Crystal, Space group, Theory, N(E) within ~0.2 eV of EF [states/eV per atom]
ordered RhGa0.25Al0.75, P4/mmm, SCAN, 0.282
Ti-Mo-Ir compound Ti3MoIr2, Cmmm, r2SCAN+rVV10+SOC, 0.369